First-principles data

one-shot HSE06 on r²SCAN+rVV10 orbitals and geometries run on a free-standing (001) film of 6 cation layers cut from monoclinic (P21/c) Hf0.5Zr0.5O2, Hf and Zr in alternate planes, with 2 HCl taken up on each face per 27 Å² cell (remark: this method missed its lab check; sensitive to the arrangement of H; the k-mesh can miss a band edge) finished: ionisation potential from the bulk valence band maximum at the higher-vacuum-level face = 9.79 eV, bulk-based ionization potential (IP) of the surface with lower E_vac = 9.62 eV
one-shot HSE06 on r²SCAN+rVV10 orbitals and geometries run on free-standing (100) slab of tetragonal (P42/nmc) ZrO₂ with 8 cation layers, indices based on a 3.6 × 3.6 × 5.2 Å unit cell, F substituted for 2 O per 37 Å² on each face, 2 F per O removed (remark: this method missed its lab check; the k-mesh can miss a band edge) finished: IP (bulk VBM, average of both sides) = 10.54 eV
r²SCAN+rVV10 run on free-standing (100) slab of tetragonal (P42/nmc) HfO₂ with 3 cation layers, indices defined for lattice constants 3.6, 3.6, 5.2 Å, nothing adsorbed (remark: not checked against measurements; the film left that phase as it relaxed, and what it became depends on the search; the k-mesh can miss a band edge) finished: IP (average of both sides) = 7.07 eV, electron affinity averaged over both surfaces = 2.96 eV, theoretical bandgap energy (counting any surface states) = 4.11 eV